Simulation summary

Calculations on the first transition state in the aqueous cleavage of the Si-Sb bond of SiF3-SbH2 (a cluster model of antimony-doped silicon) by HF2⁻ (3 further explicit waters, etchant at 1 mol/L, associative path; at this point: Si-F forms) with B3LYP-D4/C-PCM yield a Si-Sb distance (bond to the leaving group) of 2.574 Å, a magnitude of the imaginary frequency of 80 cm-1, a Si-F distance (forming bond) of 2.336 Å and an angle between the forming bond and the bond to the leaving group of 79 degrees.

With B3LYP-D4/C-PCM, we obtain for the third transition state in the aqueous cleavage of the Si-Sb bond of SiH2(OH)-SbH2 (a cluster model of antimony-doped silicon) by acid hydrolysis with H3O⁺ (3 further explicit waters, etchant at 1 mol/L, associative path; at this point: Si-Sb breaks and H transfer) a Si-Sb distance (bond to the leaving group) of 2.898 Å and a magnitude of the imaginary frequency of 153 cm-1.